Calculated properties

Compound, Space group, Theory, Cell volume per atom [A^3/atom]
Al1 Ga1 Mg1 O4, "Imma, No. 74", DFT (PBE), 10.3